{"compound": "crystalline AlF3", "space_group": "R-3c", "system": "etch reaction AlF3(s) + 2 HNMe2(g) → AlF(NMe2)2(g) + 2 HF(g)", "method": "HSE06-D3(BJ)//r2SCAN+rVV10", "remark": "only r2SCAN+rVV10 has a lab check's verdict", "overall reaction energy per atom removed [eV]": 5.02}
{"compound": "(100) HfF4", "system": "reaction Hf* + 4 F* + 2 SiBr4(g) → Hf vacancy + HfF2Br2(g) + 2 SiFBr3(g) at a top Hf atom (originally bonded to 6 F), 1.52 nm² supercell", "method": "HSE06-D3(BJ)//r2SCAN+rVV10", "remark": "r2SCAN+rVV10 missed its lab check on which materials etch", "overall reaction energy per atom removed [eV]": 2.64}